First-principles data

Within r2SCAN+rVV10, Ta4C2N (P63/mmc) is found to have a volume of 12.1 Å³ per atom.

La5Si3Br (P63/mcm) was studied in r2SCAN+rVV10, where its volume equals 27.9 Å³ per atom.

KNaTiMn2As2O2 (I4mm) was studied in r2SCAN, where its volume equals 16.6 Å³ per atom.

Within r2SCAN, Pt2InSn (P-6m2) is found to have a volume of 20.3 Å³ per atom.

YIrZn (P-62m) was studied in r2SCAN, where its volume equals 18.9 Å³ per atom.

CsRb2LuNb2O8 (P-3m1) was studied in r2SCAN, where its volume equals 18.9 Å³ per atom.

Within r2SCAN, Sc6Cd2N (Fm-3m) is found to have a volume of 20.1 Å³ per atom.

Ta3Zn (Fm-3m) was studied in r2SCAN, where its volume equals 17.1 Å³ per atom.

Within r2SCAN+rVV10, Sc4CuBi2 (P-4m2) is found to have a volume of 22.4 Å³ per atom.

Within r2SCAN, Mo2Ni3P (P4332) is found to have a volume of 11.8 Å³ per atom.

Within r2SCAN, Ca4PbTi3O12 (P-1) is found to have a volume of 11.8 Å³ per atom.

Within r2SCAN, FeB-type YPt is found to have a volume of 22.1 Å³ per atom.